HSE06 gives Vac_Ga in α-GaN (charge 0, spin 3/2, about C3v symmetry, nucleus: Ga with 4 N at 1.91 to 1.97 Å, 1.91 Å from the atom with the most spin, mean of 3 alike) a ⁶⁹Ga quadrupolar coupling constant CQ of 10.2 MHz, an EFG asymmetry parameter η of 0.56, a spin density integrated over the atom's Voronoi cell of -0.005 electrons, a local s-channel spin population (PAW-sphere projection) of -0.005 electrons, a p-orbital spin population in the atom's PAW sphere of -0.008 electrons and an integrated d spin density inside the atomic PAW sphere of 0.007 electrons.